DFT results

Crystal & Symmetry & Case & Theory & Remark & Result \\
\hline
Li$_{2}$H$_{4}$TeO$_{6}$ & C2/m & (110) surface plane & r2SCAN+rVV10 & - & ionization energy 7.2 eV \\
Na$_{2}$Ca$_{3}$Co$_{8}$Ge$_{8}$ & I4/mmm & (001) surface plane, spin-restricted & r2SCAN+rVV10 & - & WF 2.3 eV \\
InTe & R3m & (01-18) surface & r2SCAN+rVV10 & may be polar & surface formation energy 0.4 J/m2 \\
MgV2O6 & Pbcn & - & r2SCAN+U & - & modulus of rigidity 33 GPa; Young's modulus of elasticity 85 GPa \\